When matlockite-type BaHCl is calculated with PET-OMat-S (machine-learned potential), the Voigt–Reuss–Hill shear modulus is 17.11 GPa, the E_VRH is 43.52 GPa, the elastic stiffness coefficient c11 is 57.62 GPa, the elastic stiffness coefficient c12 is 19.13 GPa, the elastic stiffness coefficient c13 is 22.41 GPa and the elastic stiffness coefficient c33 is 44.12 GPa.
When CoNi3Cu2 [#31] is calculated with PET-OMat-S (machine-learned potential), the Voigt–Reuss–Hill shear modulus is 69.96 GPa, the E_VRH is 186.1 GPa, the ν_H is 0.330, the longitudinal wave velocity of the polycrystalline aggregate is 5.528 km/s, the transverse acoustic velocity v_T in polycrystalline form is 2.785 km/s and the elastic Debye temperature θ_D is 416.7 K.
We ran PBEsol on AgCd2TlS4 [#121] and found that its Voigt–Reuss–Hill shear modulus is 15.80 GPa, its E_VRH is 43.55 GPa, its elastic stiffness coefficient c11 is 71.14 GPa, its elastic stiffness coefficient c12 is 54.50 GPa, its elastic stiffness coefficient c13 is 53.46 GPa and its elastic stiffness coefficient c33 is 70.44 GPa.
When CoMg3Zn5 [#189] is calculated with PET-OMat-S (machine-learned potential), the Voigt–Reuss–Hill shear modulus is 31.20 GPa, the E_VRH is 80.41 GPa, the elastic stiffness coefficient c11 is 114.6 GPa, the elastic stiffness coefficient c12 is 51.43 GPa, the elastic stiffness coefficient c13 is 43.45 GPa and the elastic stiffness coefficient c33 is 78.26 GPa.
We ran PBEsol on CuInSeS [#9] and found that its Voigt–Reuss–Hill shear modulus is 24.69 GPa, its E_VRH is 66.20 GPa, its Γ-point frequency of the computational cell's topmost phonon branch is 306.7 cm^-1, its ΔH_mix relative to CuInSe2 (I-42d) and CuInS2 (I-42d) is 1.430 meV atom⁻¹, its ν_H is 0.341 and its longitudinal wave velocity of the polycrystalline aggregate is 4.358 km/s.
When Sr4Ni4Sb3AsN2 [#1] is calculated with MACE-MPA-0 (machine-learned potential), the Voigt–Reuss–Hill shear modulus is 19.43 GPa, the E_VRH is 51.18 GPa, the Γ-point frequency of the computational cell's topmost phonon branch is 690.6 cm^-1, the ΔH_mix relative to Sr2Ni2As2N (C2/m) and Sr2Ni2Sb2N (C2/m) is 8.610 meV atom⁻¹, the ν_H is 0.317 and the longitudinal wave velocity of the polycrystalline aggregate is 3.496 km/s.
We ran HSE06 on LiTaCoAl [#216] and found that its Voigt–Reuss–Hill shear modulus is 117.7 GPa, its E_VRH is 287.1 GPa, its elastic stiffness coefficient c11 is 301.1 GPa, its elastic stiffness coefficient c12 is 105.6 GPa, its elastic stiffness coefficient c44 is 133.2 GPa and its ν_H is 0.220.
We ran PET-OMat-S+D3(BJ) (machine-learned potential) on Cu4In4Te3SeS4 [#1] and found that its Voigt–Reuss–Hill shear modulus is 20.45 GPa, its E_VRH is 54.95 GPa, its Γ-point frequency of the computational cell's topmost phonon branch is 321.7 cm^-1, its ΔH_mix relative to CuInSeS (P1) and CuInTeS (P1) is 2.931 meV atom⁻¹, its ν_H is 0.344 and its longitudinal wave velocity of the polycrystalline aggregate is 3.931 km/s.